DFT results

Calculations on an interstitial Rh atom in corundum (Al2O3) (charge +3, atom: Rh with 6 O at 1.95 to 2.06 Å and 1 Al at 2.25 Å, part of the defect) with PBEsol ΔSCF on r²SCAN geometries (remark: such values missed their lab check, which had only other elements) yield a Rh 3d core-level binding energy shift relative to substitutional Rh on the Al site in charge state 0 of 1.78 eV.